At the r2SCAN level, the (100) surface of α-Bi<sub>2</sub>Ti<sub>4</sub>O<sub>11</sub> (terminated by a half-occupied layer of BiO over a half-occupied layer of O, a half-occupied layer of O, a half-occupied layer of BiO and Ti) shows a filled surface states above valence top of 0.10 eV and a tensile surface stress averaged over directions of 0.7 N/m.
At the HSE06 level, a complex of an aluminum-on-zinc substitution and a vacancy on the selenium sublattice (Al<sub>Zn</sub>–V<sub>Se</sub>) in zinc selenide ZnSe (remark: the host may rearrange around Al_Zn–v_Se(-1)) shows a transition level above valence band (+1/-1) of 1.97 eV and a transition level below conduction band (+1/-1) of 0.44 eV.